First-principles data

monoclinic SbS2 (space group C2/c, #15) was studied in DFT (PBEsol), where its volume equals 23.2 Å^3/atom.
tetragonal TiIn (space group P4/mmm, #123) was studied in DFT (r2SCAN), where its volume equals 19.0 Å^3/atom.
Within GFN1-xTB (tight binding), orthorhombic HfZrTi2S8 (space group Cmm2, #35) ((001)-plane biaxial strain: +2%) is found to have a volume of 20.8 Å^3/atom.
monoclinic HfVNb2N4 (space group P2/m, #10) ((100)-plane biaxial strain: +1.6%) was studied in DFT (r2SCAN), where its volume equals 10.8 Å^3/atom.